Computed values

DFT-HSE06 run on Na4(O2)3 (Cc) finished: computed smallest valence-to-conduction band separation at the same k-point = 1.81 eV, calculated density = 2.44 g/cm^3, signed distance to the hull of all other phases (positive above) = 36 meV atom⁻¹